{"formula": "Cu3Al4", "sg": "C2/m", "case": "on the lattice of Ni3Al4", "xc": "DFT (PBEsol)", "density of states within about 0.2 eV of the Fermi level [states/eV per atom]": 0.338}
{"formula": "delta-TiH2", "sg": "Fm-3m", "xc": "r2SCAN meta-GGA", "density of states within about 0.2 eV of the Fermi level [states/eV per atom]": 0.552, "mean Fermi velocity [10⁵ m/s]": 1.976}
{"formula": "AsVSe4", "case": "two-dimensional structure, on the lattice of AsNbSe4", "xc": "DFT (PBEsol)", "density of states within about 0.2 eV of the Fermi level [states/eV per atom]": 0.369}
{"formula": "ThCr2Si2-type LaPd2As2", "case": "+4.5% biaxial strain in the (001) plane, other dimensions held", "xc": "DFT (PBEsol)", "density of states within about 0.2 eV of the Fermi level [states/eV per atom]": 0.355, "energy relative to the unstrained cell [meV/atom]": 52.25, "mean in-plane stress, positive in tension [GPa]": 8.762}
{"formula": "copper indium oxide", "sg": "P3m1", "case": "-2.25% biaxial strain in the (0001) plane", "xc": "PBEsol+U", "density of states within about 0.2 eV of the Fermi level [states/eV per atom]": 0.378, "mean Fermi velocity [10⁵ m/s]": 1.892}
{"formula": "MoGeSi", "sg": "I4mm", "case": "-1.5% biaxial strain in the (001) plane", "xc": "r2SCAN+rVV10", "density of states within about 0.2 eV of the Fermi level [states/eV per atom]": 0.099}
{"formula": "KYIrO4", "sg": "I4mm", "xc": "DFT (PBEsol)", "density of states within about 0.2 eV of the Fermi level [states/eV per atom]": 0.662, "spin polarisation near the Fermi level [%]": -29.66, "largest spin moment on one atom [μB]": 0.246}
{"formula": "CrFeB8", "sg": "P2/m", "case": "+1.5% uniaxial strain along [100]", "xc": "DFT (PBE)", "density of states within about 0.2 eV of the Fermi level [states/eV per atom]": 0.209}
{"formula": "Janus MoSSe", "sg": "P3m1", "case": "on the lattice of GeSSe", "xc": "WC", "remark": "doubtful", "density of states within about 0.2 eV of the Fermi level [states/eV per atom]": 0.417}
{"formula": "Ti3IrSi4", "sg": "Pm", "case": "-0.5% biaxial strain in the (001) plane", "xc": "DFT (PBEsol)", "density of states within about 0.2 eV of the Fermi level [states/eV per atom]": 0.564, "energy relative to the unstrained cell [meV/atom]": 0.611, "mean in-plane stress, positive in tension [GPa]": -1.242}
{"formula": "Ta2NbWC4", "sg": "P-6m2", "case": "-3% biaxial strain in the (0001) plane", "xc": "DFT (PBE)", "density of states within about 0.2 eV of the Fermi level [states/eV per atom]": 0.628, "energy relative to the unstrained cell [meV/atom]": 45.97, "mean in-plane stress, positive in tension [GPa]": -22.93}
{"formula": "W4Cr", "sg": "R-3m", "case": "-2% biaxial strain in the (11-20) plane", "xc": "AM05", "density of states within about 0.2 eV of the Fermi level [states/eV per atom]": 0.544}
{"formula": "Zr2NTe", "sg": "Pmm2", "xc": "r2SCAN meta-GGA", "density of states within about 0.2 eV of the Fermi level [states/eV per atom]": 0.534}
{"formula": "Sc2In", "sg": "P63/mmc", "xc": "DFT (PBEsol)", "density of states within about 0.2 eV of the Fermi level [states/eV per atom]": 1.354}
{"formula": "strontium zirconium selenide", "sg": "P63/mmc", "case": "at 2 GPa", "xc": "DFT (PBE)", "remark": "doubtful", "density of states within about 0.2 eV of the Fermi level [states/eV per atom]": 0.237}
{"formula": "HgZnTe2", "sg": "R-3m", "case": "on the lattice of PbZnTe2", "xc": "DFT (PBEsol)", "density of states within about 0.2 eV of the Fermi level [states/eV per atom]": 0.665, "mean Fermi velocity [10⁵ m/s]": 5.638}
{"formula": "HfTi4N5", "sg": "Immm", "case": "at 4 GPa", "xc": "DFT (PBEsol)", "density of states within about 0.2 eV of the Fermi level [states/eV per atom]": 0.403}
{"formula": "ScNiO3", "sg": "P4mm", "case": "at 3 GPa", "xc": "PBE+D2", "density of states within about 0.2 eV of the Fermi level [states/eV per atom]": 0.280}
{"formula": "MnCo2", "sg": "P-3m1", "case": "+2% uniaxial strain along [1-100], other dimensions held", "xc": "DFT-LDA", "density of states within about 0.2 eV of the Fermi level [states/eV per atom]": 1.618, "mean Fermi velocity [10⁵ m/s]": 2.756, "energy relative to the unstrained cell [meV/atom]": 7.003, "uniaxial stress, positive in tension [GPa]": 11.05}
{"formula": "L10 NiCu", "sg": "P4/mmm", "xc": "r2SCAN meta-GGA", "remark": "doubtful", "density of states within about 0.2 eV of the Fermi level [states/eV per atom]": 1.014}
{"formula": "V2Ti2CN3", "sg": "Pmm2", "xc": "DFT (PBE)", "density of states within about 0.2 eV of the Fermi level [states/eV per atom]": 0.551}
{"formula": "BaCaAu2Si2", "sg": "Pmm2", "case": "-4.5% uniaxial strain along [001]", "xc": "DFT (PBEsol)", "density of states within about 0.2 eV of the Fermi level [states/eV per atom]": 0.575, "uniaxial stress, positive in tension [GPa]": -3.802}
{"formula": "Co2NiAg", "sg": "Pmm2", "xc": "r2SCAN meta-GGA", "density of states within about 0.2 eV of the Fermi level [states/eV per atom]": 0.843, "mean Fermi velocity [10⁵ m/s]": 3.108, "spin polarisation near the Fermi level [%]": -66.92, "largest spin moment on one atom [μB]": 1.981}
{"formula": "Hf4CN2", "sg": "I-4m2", "case": "-1.5% uniaxial strain along [110]", "xc": "WC", "density of states within about 0.2 eV of the Fermi level [states/eV per atom]": 0.559}